According to PET-MAD-S 1.6 (machine-learned potential), NaBrCl2 (space group R-3m) (remark: doubtful: it relaxed to a cell whose proportions differ from the given one's by over 8%; without LO-TO splitting) has a top zone-centre optical mode of 276 1/cm.
At the SevenNet-0 (machine-learned potential) level, Cd3ZnSe4 (space group I-42m) shows a formation energy per atom of -0.65 eV atom⁻¹.